Simulation summary

α-quartz SiO2 (space group P3221), As on Si's site next to Zr on Si's site, charge 0, spin 1/2, about C1 symmetry, nucleus: O with 2 Si at 1.62 to 1.63 Å, 4.22 Å from the atom with the most spin
functional: r²SCAN on HSE06 geometries
remark: this charge is never the stable one
quadrupole coupling eQVzz/h of ¹⁷O: -4.90 MHz
net spin on the atom (in its Voronoi cell): 0.016 electrons

monoclinic HfO2 (space group P21/c), In on Hf's site next to Mg on Hf's site, in its lowest form at each charge
functional: DFT-HSE06
remark: the pair may not be bound; not checked against measurements
lowest principal value of the elastic dipole (positive if it expands the crystal) (charge -3, Fermi level at the valence band top): 2.1 eV
middle principal value of the elastic dipole (positive if it expands the crystal) (charge -3, Fermi level at the valence band top): 2.8 eV
highest principal value of the elastic dipole (positive if it expands the crystal) (charge -3, Fermi level at the valence band top): 16.4 eV